| compound | symmetry | case | theory | ionisation energy [eV] |
|---|---|---|---|---|
| KCdSbCl6(11-20) surface | P312, no. 149 | 3.4 Å film | N12 | 6.7 |